Computed values

slab model of the orthorhombic Pca21 HfO2 (100) surface (free-standing, 6 cation layers), polar axis [001], replacements of 3 O by 2 N, 1 per side per 25 Å² cell by r2SCAN on r2SCAN+rVV10 geometries (remark: not checked against measurements) -> surface formation energy (mean of both faces, relative to the crystal and free NH3 and H2O at 0 K) 5.13 J/m2
BP (F-43m) with Ge on 6.25% of the B sites (2.7×10²¹ cm⁻³), periodic array of neutral dopants, at the undoped r2SCAN lattice, no spin-orbit coupling by r2SCAN (remark: not checked against measurements; the Fermi level is uncertain) -> penetration of the Fermi level into the conduction band 0.481 eV
slab model of the orthorhombic Pca21 HfO2 (001) surface (free-standing, 6 cation layers), polar axis [001], 1×2 slab with 2 OH⁻ added to the positively poled face and 2 H⁺ to the negatively poled face, 2 Hf replaced by La and 1 O removed per 52 Å² cell, La in the outermost cation layer of the negatively poled face by r2SCAN+rVV10 (remark: not checked against measurements; includes a lasting rearrangement of the host) -> mean change on doping in the bond vectors of cation layer 1, counted from the polarization's positive face 0.01 Å, mean change on doping in the bond vectors of cation layer 2, counted from the polarization's positive face 0.02 Å, mean change on doping in the bond vectors of cation layer 3, counted from the polarization's positive face 0.04 Å, mean change on doping in the bond vectors of cation layer 4, counted from the polarization's positive face 0.17 Å, mean change on doping in the bond vectors of cation layer 5, counted from the polarization's positive face 0.45 Å, mean change on doping in the bond vectors of cation layer 6, counted from the polarization's positive face 0.96 Å
the reaction Ir(CH2CHCHCH2)(Cp)* → Ir(Cp)* + CH2CHCHCH2* on Ir(111) precovered with 1.9 (Cp) per nm², 1.61 nm² cell by RPBE//rev-vdW-DF2 (remark: the layer has a lower arrangement that the search missed; DFT didn't follow the whole path; it binds differently on the clean surface; the clean surface's value is doubtful) -> transition-state destabilisation relative to the clean surface, both energies referenced to the gas (positive = less stable) 1.14 eV
amorphous gallium zinc oxide with an atomic Ga:Zn ratio of 1:1, Ga atom (bonded to 4 O at 1.82 to 1.86 Å), sample 4, generated by quenching, no defect introduced by r2SCAN (remark: such values missed their lab check; a learned potential made the glass; the sign means little, as η is near 1) -> ⁷¹Ga quadrupole coupling constant (C_Q) 9.9 MHz, electric field gradient asymmetry parameter 0.95
otherwise H-terminated Ge(001)-(2×1), reaction Ge2H6(g) → GeH3* + GeH3* (dissociative adsorption; GeH3 goes to the Ge atom and GeH3 to the Ga atom) at the two atoms of one dimer (bare Ge and bare Ga), cell cross-section 2.56 nm² parallel to the surface by HSE06-D3(BJ)//r2SCAN+rVV10 (remark: not checked against measurements) -> energy of adsorption before reaction, with negative values for bound states -0.75 eV
(101) surface of α-cristobalite SiO2 with 4.9 Q³ silanols per nm², reaction O-H* + SiH3(NEt2) → O-SiH3* + HNEt2 (first ligand exchange), calculated in a cell of 1.63 square nanometers by HSE06-D3(BJ)//r2SCAN+rVV10 (remark: not checked against measurements) -> energy change on reactant adsorption (adsorbed minus separated) -0.84 eV, E(separated products) − E(separated reactants) -0.69 eV, reaction energy ΔE at the best site sampled, with reactants and products at infinite separation -0.76 eV, pre-desorption reaction energy E_rxn (vs. separated reactants) -1.41 eV, desorption energy of the gas-phase product 0.72 eV
the reaction Rh(C2H4)2(Cp)* → Rh(C2H4)(Cp)* + C2H4* on Rh(111) precovered with 7.6 CO per nm², 1.57 nm² cell by rev-vdW-DF2 (remark: this method missed its lab check on clean surfaces' barriers) -> barrier height from the adsorbed reactant to the transition state 2.27 eV, transition-state destabilisation relative to the clean surface, both energies referenced to the gas (positive = less stable) -0.06 eV
amorphous indium gallium oxide with an atomic In:Ga ratio of 1:2, O atom (neighbours In at 2.11 Å (which has 6 O), In at 2.20 Å (5 O), In at 2.24 Å (5 O), In at 2.29 Å (6 O)), undefected host, quenched structure no. 2, broadening width 1 eV, energies corrected to reproduce the experimental peak in ZnO by r2SCAN with a full core hole (remark: not checked against measurements; a learned potential made the glass) -> oxygen K-edge photoabsorption cross section at peak 1 of 4 1.06 Mb, O K-edge absorption cross section at the 2nd of 4 peaks 0.71 Mb, O K-edge NEXAFS cross section at the 3rd of 4 maxima 0.73 Mb, absolute height of the 4th of 4 oxygen K-edge XAS peaks 0.40 Mb
oxygen-vacancy–hydrogen complex near the interface of an amorphous Hf0.5Zr0.5O2 film on amorphous SiO2, 1.2 Å into the a-Hf0.5Zr0.5O2 from interface 1 by HSE06 (remark: one site in one model; the passivant doesn't stay bonded at the defect) -> net magnetic moment (spin only) in charge state +3 0.00 Bohr magnetons, shortest interatomic distance from the H atom to a bonded neighbour, O, charge state +3 0.968 Å, net atomic charge on the H atom from IAO population analysis, charge state +3 0.40 e
(110) face of bare tantalum, ordered monolayer of the amine C18H39N (R-NH2 → RNH2*, R = octadecyl), 1-molecule cell, 4.35 molecules/nm² by BEEF-vdW on rev-vdW-DF2 geometries (remark: this kind of calculation missed its lab check; such changes were mostly too negative) -> ΔΦ -2.77 eV
hydroxylated α-Al2O3(0001), with 15.3 bridging OH per nm², reaction O-H* + Ga(NMe2)3 → O-Ga(NMe2)2* + HNMe2 (first ligand exchange), 1.37 nm² cell by r2SCAN+rVV10 (remark: charges from the smooth valence density) -> Bader atomic charge on the reacting H centre at the saddle point 0.57 e, Bader atomic charge on the reacting Ga centre at the saddle point 1.78 e, Bader atomic charge on the reacting N centre at the saddle point -1.26 e
non-crystalline In–Ga–Zn oxide with [In]:[Ga]:[Zn] = 3:2:1, O atom (bonded to 2 In and 1 Ga; 3.70 Å from the defect) at interstitial H (charge -1; as a hydroxyl; nearest metals Ga at 2.5 Å, In at 2.6 Å, Zn at 2.6 Å, Zn at 3.0 Å and In at 3.1 Å) by r2SCAN (remark: such values missed their lab check; a learned potential made the glass; it may ionize in a larger cell; metals trap two of the electrons, and in HSE06 such forms are almost never as stable as charge +1; includes a lasting rearrangement of the glass) -> ¹⁷O quadrupolar coupling constant C_Q 4.78 MHz, electric field gradient asymmetry parameter 0.71
amorphous indium gallium oxide with an atomic In:Ga ratio of 3:1, 12 O atoms (those within 4 Å of the defect) at an O vacancy (charge +2; the missing O was bonded to 4 In; nearest metals In at 2.1 Å, In at 2.2 Å, In at 2.4 Å, In at 2.6 Å and In at 3.5 Å) by r2SCAN (remark: not checked against measurements; a learned potential made the glass; the structure isn't a minimum in HSE06; without the cell's charged background, about 0.2 eV higher per unit of positive charge) -> average initial-state O 1s core-level binding energy shift relative to the same atoms in the defect-free structure 0.01 eV
Si4O5N2/Si(001), O atom (bonded to 3 Si at 1.73 to 1.80 Å; 0.2 Å from the defect's centre; 2.0 Å into the amorphous Si4O5N2 from the interface) at an N vacancy (charge +1; 1.9 Å into the amorphous Si4O5N2 from the interface) in a stack by HSE06 (remark: one small model of the interface; atoms move off their sites) -> net charge on O from ground-state IAO population analysis -0.82 e
Ti2CN (space group #141), vacancy-assisted Ni migration, ordered compound, not a random alloy, X_Ti–V_Ti pair (X = migrating atom) by PBEsol on r2SCAN geometries (remark: not checked against measurements) -> E_b(solute–vacancy), with E_b > 0 for attraction 0.15 eV
HfSiO4 (space group I41/amd), Si on Hf's site next to Si on Hf's site, charge +3, spin 3/2, about C1 symmetry, nucleus: O with 1 Si at 1.68 Å and 1 Hf at 2.18 Å, 2.82 Å from the atom with the most spin by r2SCAN on HSE06 geometries (remark: in a test radical the isotropic part was over 25% off the all-electron value) -> isotropic hyperfine parameter a for ¹⁷O -31.5 MHz, anisotropic ¹⁷O hyperfine coupling constant b (A∥ = a + 2b) -37.8 MHz
unpassivated germanium (100) in the p(2×2) tilted-dimer structure, Zr atom (in Cl3Zr; bonded to 3 Cl, and to 3 Ge of the surface) of the adsorbed product of the step ZrCl4 → ZrCl3* + Cl*, surface coverage 0.78 nm⁻² by PBEsol ΔSCF on r2SCAN+rVV10 geometries (remark: its lab check passed, but had no case like this; its calibration, in a metal, may not carry over; the product may have lower forms; less sure, as electrons probably drifted into a level that the hole pulls down; less sure for a transition metal in a compound) -> Zr 3d5/2 binding energy (referenced to the vacuum level of the adsorbate-free surface, calibrated to one measured line) 185.25 eV
Ca-W co-doped Pbcn HfO2 (6.25 cat.% Ca, 6.25 cat.% W), fully relaxed Hf28Ca2W2O64 supercell, one special quasi-random structure by r2SCAN+rVV10 (remark: not checked against measurements) -> shortest edge length of the pseudo-cubic unit cell 4.910 Å, median of the three pseudocubic lattice parameters 5.208 Å, longest cell edge in the pseudocubic setting 5.718 Å
cleavage of the Si-Si linkage in the Si cluster model SiH3-SiH3 by aqueous F⁻, no added explicit waters, c(etchant) = 1 mol dm⁻³, via an associative pathway by PBE0-D3(BJ)/SMD//B3LYP-D4 (remark: this method missed its lab check; the change with temperature is unreliable; rough, as its top isn't a saddle; with so few waters the barrier may be far off) -> log10 of the Eyring rate constant per bond (s⁻¹) at 80 °C and 1 M etchant 6.3
AlN (space group F-43m), in shear on (111) along [1-10], other stresses relaxed by HSE06 on r2SCAN geometries (remark: the same calculation in r2SCAN missed its lab check) -> theoretical shear strength estimated at the r2SCAN peak-stress strain 14.3 GPa
otherwise clean Si0.75Ge0.25(001)-2×1, band of the Si-H stretch of SiH bonded to three Si (one mode per cell) at the reacting site before the step H* + H* → H2(g) (at the two atoms of one dimer (Si-H and Si-H)), cell covering 2.4 square nanometres by PBEsol -> band position (harmonic approximation) 2103 1/cm
[MoO(HPO4)(H2O)4] species in an aqueous medium, distorted octahedral, singlet, ligand bound by 1 phosphoryl O, protonated at phosphoryl O; ligand, in any protonation state: phosphate by B3LYP-D4/C-PCM with no outer waters -> bond length from Mo to the phosphoryl O of the ligand 2.061 Å, molybdenum–oxo bond distance 1.680 Å, minimum Mo–O(H2O) bond distance 2.114 Å, longest Mo–water bond distance 2.384 Å
H-modified W(110) (7.1 H nm⁻² added to the bare surface), recoil ejection of W from the surface, kick along the outward normal to W, 10 W-W and 3 W-H bonds to the surface, 1.07 Å below the highest atom, 0.85 nm² cell at 0 K by RPBE on r2SCAN geometries (remark: the same calculation in r2SCAN missed its lab check on differences between elements' cohesive energies; the free atom's calculated spin isn't the real one's) -> ΔE for removal of neutral W to infinity (all atoms frozen) 9.51 eV
gaseous WH2(CH3S)Cp by ωB97X-D3(BJ) -> μ_tot 3.42 D
short-circuited Mo(110)/Pca2_1-Hf0.5Zr0.5O2(001)/Mo(110) heterostructure, 8 cation planes thick, ordered alloy, bcc Mo strained to fit the film, abrupt single-domain model, polarization counted from cubic fluorite, with 1/2 O removed and 1/2 F added for each outermost cation at its top interface, at the bottom electrode by LDA on r2SCAN+rVV10 geometries (remark: the same calculation in r2SCAN+rVV10 missed its lab check; includes any change in the interface's bonding) -> n-type SBH difference between polarization states (away from minus toward the electrode) 0.05 eV
V_Si near the SiO2/Si(001) interface, model 3, 4-fold Si-coordinated site in Si, 0.5 Å away from interface 1, E_F = E_V(Si), μ from elemental Si by HISS (remark: one site in one model; not checked against measurements) -> defect formation energy E_f for q = -1 3.02 eV
Na:HfO2 in the antipolar Pbca phase, 6.25 cation% Na, with compensating V_O on 4.69% of O sites, fully relaxed Hf30Na2O61 supercell, one special quasi-random structure by PBEsol (remark: not checked against measurements) -> energy referenced to the polar Pca21 structure -12.7 meV per formula unit
breakdown of CCHCHCO already adsorbed on platinum (111) into CHCHC* and CO* by harmonic transition-state theory on r2SCAN+rVV10//rev-vdW-DF2 (remark: the same calculation in rev-vdW-DF2 missed its lab check on barriers) -> log10(k_f/s⁻¹) at 200 °C 6.0, log10(k_f/s⁻¹) at 300 °C 7.2, log10(k_f/s⁻¹) at 400 °C 8.1, log10 of the backward rate constant in site⁻¹ s⁻¹ at 300 °C and unit coverages 0.4
the reaction Ti(N(CH3)2)2Cl2* → Ti(CH3NCH2)(N(CH3)2)Cl2* + H* on Al-terminated γ-TiAl(110) precovered with 3.7 CH3CH(CH2)CH3 per nm², 1.37 nm² cell by harmonic transition-state theory on RPBE//rev-vdW-DF2 (remark: the barrier may be too high, as the path starts above the reactants' lowest state; the surface itself rearranges; the layer rearranges into a higher form than its reference, and a lower one may exist; may include a further rebuilding of the surface; may be too fast, as any rise to the separated fragments isn't counted) -> common logarithm of the reaction probability per surface collision from the gas phase at 300 °C, layer blocking not included -36.2
zircon (ZrSiO4), defect pair of a Zr monovacancy and a F dopant on an O site, charge 0, spin 1/2, about C1 symmetry, nucleus: Zr with 8 O at 1.98 to 2.41 Å, 2.41 Å from the atom with the most spin by r2SCAN on HSE06 geometries (remark: this charge is never the stable one) -> ⁹¹Zr nuclear quadrupole coupling constant (NQCC) -46.1 MHz, N↑ − N↓ in the atom's Voronoi cell -0.009 electrons
α-AlF3(11-20), reaction Al(NMe2)3* → Al vacancy + Al(NMe2)3(g) at a top Al atom (originally bonded to 5 F), 1.39 nm² cell by HSE06-D3(BJ)//r2SCAN+rVV10 (remark: not checked against measurements; a state may be metastable) -> energy cost of releasing the etch product from the surface into the gas phase 3.17 eV